First-principles data

compound, space group, method, atomic volume [Å³/atom]
BaAu11Ge, "C2/m, no. 12", r2SCAN, 19.8